First-principles data

According to HSE06-D3(BJ), the band of the bend of NH bonded to two Si (one mode per cell) at the reacting site after the step N-H* + SiMe3(NMe2) → N-SiMe3* + HNMe2 on β-Si3N4(10-10) with 4.5 NH2 and 4.5 NH per nm² (1.3 nm² cell) (remark: not checked against measurements; the product may have lower forms) has an IR intensity per cell with the field normal to the surface of 70 km/mol.
According to r²SCAN+rVV10, the band of the in-plane vibration of H bonded to three Mo (mixed with the up-and-down vibration of H bonded to three Mo; the higher in wavenumber of 2 such; one mode per cell) at the reacting site after the step NH3 → NH2* + H* (NH3 dissociates at a bond to H) on Mo(110)-(2×1)-O with O in threefold hollows at half-monolayer coverage (lateral cell size 1.1 nm²) (remark: not checked against measurements; the product may have lower forms) has an IR intensity per cell with the field normal to the surface of 1.1 km/mol.
At the PBEsol level, the band of the skeletal bend at C bonded to three C and Hf (mixed with the skeletal bend at Hf bonded to six C and two O; skeletal bend at CH bonded to two C and Hf; the lower in wavenumber of 2 such; one mode per cell) at the reacting site after the step O-H* + Hf(MeCp)2Me(OMe) → O-Hf(MeCp)Me(OMe)* + MeCpH on Q³ α-cristobalite SiO₂(101) surface (4.9 SiOH nm⁻²) (lateral cell size 1.6 nm²) (remark: not checked against measurements; the product may have lower forms; rough, from few k-points) shows a sum of the two in-plane components of the infrared intensity per cell of 1.8 km/mol.
According to r²SCAN+rVV10, the band of the umbrella of CH3 bonded to N (mixed with the antisymmetric deformation of CH3 bonded to N; 10 modes per cell) at the reacting site after the step Ta(NMe2)5 → Ta(NMe2)4* + NMe2* on bare Ru(0001) surface (lateral cell size 1.0 nm²) (remark: not checked against measurements; the product may have lower forms) has an IR intensity per cell with the field normal to the surface of 3.4 km/mol.
At the PBEsol level, the band of the Ge-Si stretch of SiH3 bonded to Ge (one mode per cell) at the reacting site after the step SiH4(g) → SiH3* + H* (at neighbouring atoms of two dimers in one row (bare Ge and bare Ge)) on clean Si(001)-2×1 (2.4 nm² cell) (remark: not checked against measurements; the product may have lower forms; rough, from few k-points) shows a sum of the two in-plane components of the infrared intensity per cell of 0.7 km/mol.
At the PBEsol level, the band of the Mo-O stretch of O bonded to Mo and Ti (one mode per cell) at the reacting site after the step MoO2Cl2 → MoO2Cl* + Cl* on clean anatase TiO₂(101) (lateral cell size 1.2 nm²) (remark: not checked against measurements; the product may have lower forms) shows an IR intensity per cell with the field normal to the surface of 40 km/mol.
According to PBEsol, the band of the twist of CH2 bonded to Al and C (mixed with the rock of CH3 bonded to C; one mode per cell) at the reacting site after the step O-H* + AlEt3 → O-AlEt2* + C2H6 on HfO₂(1̄11) (monoclinic, hydroxylated, terminal OH 2.3/nm², bridging OH 2.3/nm²) (lateral cell size 1.3 nm²) (remark: not checked against measurements; the product may have lower forms) has an IR intensity per cell with the field normal to the surface of 0.4 km/mol.
According to PBEsol, the band of the Mo-O stretch of O bonded to Ir and Mo (one mode per cell) at the reacting site after the step MoOCl4 → MoOCl3* + Cl* on bare Ir(111) surface (lateral cell size 1.0 nm²) (remark: not checked against measurements; the product may have lower forms) has an IR intensity per cell with the field normal to the surface of 0.1 km/mol.
According to r²SCAN+rVV10, the band of the S-H stretch of weakly hydrogen-bonded SH2 bonded to Zn (the higher in wavenumber of 2 such; one mode per cell) at the reacting site after the step S-H* + MoO2Cl2 → S-MoO2Cl* + HCl on zinc-blende ZnS(110), with one H2S for each top Zn, a third of them split into SH and H (1.2 nm² cell) (remark: not checked against measurements; the product may have lower forms) has an IR intensity per cell with the field normal to the surface of 3.8 km/mol.
According to rev-vdW-DF2, the band of the Ru-C stretch of C bonded to O and Ru (one mode per cell) at the reacting site after the step Ru(dmbd)(CO)3 → Ru(dmbd)(CO)2* + CO (dmbd = 2,3-dimethylbutadiene) on hydroxyl-terminated α-Al₂O₃(0001) (15.3 μ-OH/nm²) (lateral cell size 1.4 nm²) (remark: not checked against measurements; the product may have lower forms; less sure, as it couples to atoms that were held) has an IR intensity per cell with the field normal to the surface of 1.5 km/mol.
According to r²SCAN+rVV10, the band of the antisymmetric C-H stretch of CH3 bonded to Ga (2 modes per cell) at the reacting site before the step AlMe2* → AlMe* + Me* (earlier: AlMe3 monomer dissociates at its bond to Me) on uncovered amorphous InGaZnO₄ (lateral cell size 1.2 nm²) (remark: not checked against measurements; one small patch, and a learned potential made the glass) has an IR intensity per cell with the field normal to the surface of 0.6 km/mol.
At the rev-vdW-DF2 level, the band of the umbrella of CH3 bonded to Si (3 modes per cell) at the reacting site before the step SiMe3* → SiMe2* + Me* (earlier: SiMe3(NMe2) dissociates at its bond to NMe2) on bare Al(111) surface (lateral cell size 1.1 nm²) (remark: not checked against measurements) shows an IR intensity per cell with the field normal to the surface of 4.8 km/mol.